First-principles data

According to DFT (PBEsol), SrTiN$_2$O$_8$ (No. 15) (biaxial ε$_∥$ = -3.6%, (100) plane) has a directional harmonic mean hole mass ⟨1/m$_h$*⟩⁻¹ of 1.470 m_0, an energy relative to the unstrained structure of 17.25 meV per atom and a mean in-plane stress (negative in compression) of -6.337 GPa.

According to rSCAN, Ag$_6$BiPS$_6$ (No. 146) has a directional harmonic mean hole mass ⟨1/m$_h$*⟩⁻¹ of 0.642 m_0.

At the MVS level, NaSeO$_4$ (No. 2) (remark: doubtful) shows a directional harmonic mean hole mass ⟨1/m$_h$*⟩⁻¹ of 8.582 m_0.

At the mBEEF level, C$_6$H$_2$F$_4$O$_2$ (No. 14) (remark: doubtful) shows a directional harmonic mean hole mass ⟨1/m$_h$*⟩⁻¹ of 3.412 m_0.

At the rev-vdW-DF2 level, Ga$_2$ScB$_3$N$_6$ (No. 189) (remark: doubtful: it relaxed to a cell whose proportions differ from the given one's by over 8%) shows a directional harmonic mean hole mass ⟨1/m$_h$*⟩⁻¹ of 1.063 m_0.

According to DFT-LDA, PbCdSe$_2$ (No. 156) (under 8 GPa) has a directional harmonic mean hole mass ⟨1/m$_h$*⟩⁻¹ of 0.632 m_0.

At the r2SCAN+D3(BJ) level, C$_3$BrN (No. 11) (under 4 GPa) (remark: doubtful) shows a directional harmonic mean hole mass ⟨1/m$_h$*⟩⁻¹ of 1.002 m_0.

At the DFT-LDA level, C$_2$H$_8$N$_2$ (No. 14) (under 4 GPa) (remark: doubtful) shows a directional harmonic mean hole mass ⟨1/m$_h$*⟩⁻¹ of 0.994 m_0.